Calculated properties

HISS run on wurtzite GaN, antimony at the gallium position, spin-polarized, total moment 0 μB at charge state +2 and 1 μB at charge state +1 finished: total mass-weighted distortion ΔQ (+2/+1) = 2.16 amu^½ Å, maximum atomic displacement between charge states +2 and +1 = 0.16 Å
r2SCAN run on diamond cubic Si [Fd-3m], vacancy of Si next to interstitial Li, net spin 3 μB at charge 0 and 2 μB at charge -1 (remark: the spin is unsure) finished: total mass-weighted distortion ΔQ (0/-1) = 1.63 amu^½ Å, maximum atomic displacement between charge states 0 and -1 = 0.16 Å
HISS run on beta-Si₃N₄, titanium at the silicon position, spin-polarized, total moment 0 μB at charge state 0 and 1 μB at charge state -1 finished: total mass-weighted distortion ΔQ (0/-1) = 0.98 amu^½ Å, maximum atomic displacement between charge states 0 and -1 = 0.09 Å
DD-r²SCAN run on monoclinic HfO2 [P21/c], Te on O's site, on the O site with 4 Hf neighbours at a mean 2.20 Å, net spin 1 μB at charge +5 and 0 μB at charge +4, in a metastable form at charge +4 (remark: it has rearranged away from the named sites; one charge is never the lowest (negative U); an unsure charge correction) finished: total mass-weighted distortion ΔQ (+5/+4) = 3.28 amu^½ Å, maximum atomic displacement between charge states +5 and +4 = 0.25 Å
HISS run on 4H-SiC, nickel at the silicon position, Si_h site, net magnetic moment 1 μB when the charge is +1 and 2 μB when it is 0 finished: total mass-weighted distortion ΔQ (+1/0) = 0.82 amu^½ Å, maximum atomic displacement between charge states +1 and 0 = 0.06 Å
HSE06 run on zinc-blende Si₀.₅Ge₀.₅, complex of antimony at the silicon position and a germanium-site vacancy, ordered alloy, total magnetic moment 0 μB for q = -1 and 1 μB for q = -2 (remark: it has rearranged away from the named sites; the same atoms are lower as another defect) finished: total mass-weighted distortion ΔQ (-1/-2) = 9.64 amu^½ Å, maximum atomic displacement between charge states -1 and -2 = 0.65 Å
HSE06 run on m-ZrO₂, silicon at the zirconium position, spin-polarized, total moment 1 μB at charge state -1 and 0 μB at charge state -2 finished: total mass-weighted distortion ΔQ (-1/-2) = 1.72 amu^½ Å, maximum atomic displacement between charge states -1 and -2 = 0.14 Å
HSE06 run on low quartz (SiO₂), sodium at an interstitial site, total spin moment of 1 μB in the 0 charge state and 0 μB in the -1 charge state, with a metastable structure in the 0 charge state (remark: one charge is never the lowest (negative U)) finished: total mass-weighted distortion ΔQ (0/-1) = 8.02 amu^½ Å, maximum atomic displacement between charge states 0 and -1 = 0.59 Å
r2SCAN run on diamond-cubic Ge, complex of a monovacancy and hydrogen at an interstitial site, spin-polarized, total moment 1 μB at charge state -2 and 0 μB at charge state -3 (remark: less sure for a partly filled level; one charge would lose its carrier to a band; depends on the cell's size) finished: total mass-weighted distortion ΔQ (-2/-3) = 1.31 amu^½ Å, maximum atomic displacement between charge states -2 and -3 = 0.05 Å
r2SCAN run on alpha-Al₂O₃ [R-3c], iridium at the aluminum position, spin-polarized, total moment 2 μB at charge state -2 and 1 μB at charge state -3 (remark: one charge is never the lowest (negative U); the spin is unsure) finished: total mass-weighted distortion ΔQ (-2/-3) = 11.18 amu^½ Å, maximum atomic displacement between charge states -2 and -3 = 0.72 Å